PBEsol + dilute-defect thermodynamics run on Al6Re [Cmcm], 0.2 at.% excess Re (remark: the same calculation in r2SCAN missed its lab check on diffusion in compounds; a lower path may exist; may depend on the cell's size) finished: Q2V,eff (∥ c, 300 °C), E_f,2V + Em,2V = 6.02 eV